First-principles data

- clean (110) facet of Mo, reaction [C5H7O2]* + Mo(CO)6 → [C5H7O2]Mo(CO)5* + CO at a full inhibitor layer of acetylacetone (enol) (bound by Hacac → C5H7O2* + ½ H2; 3.3 per nm²), slab cell with a surface area of 1.54 nm²: r2SCAN+rVV10 (remark: not checked against measurements) ΔE$_{r}$ for forming the adsorbed products from the non-interacting reactants 1.16 eV, reaction energy including product desorption, relative to the separated reactants 1.19 eV
- α-cristobalite SiO2(101) with 4.9 single silanols per nm², N atom (in C10H26HfN3; bonded to H, C and Hf; accepting an H bond from O) of the adsorbed product of the step O-Hf(NEt2)3* → O-Hf(NHEt)(NEt2)2* + CH2=CH2 (earlier: Hf(NEt2)4 binds at O-H and loses NEt2 as HNEt2), coverage 0.61 per nm²: r2SCAN ΔSCF on r2SCAN+rVV10 geometries (remark: not checked against measurements; the product may have lower forms) core-level N 1s binding-energy shift (relative to N bonded to 2 C and Hf in gaseous Hf(NEt2)4) 0.62 eV, initial-state part of the N 1s shift (relative to N bonded to 2 C and Hf in gaseous Hf(NEt2)4) 0.82 eV, final-state (screening) part of the N 1s shift (relative to N bonded to 2 C and Hf in gaseous Hf(NEt2)4) -0.20 eV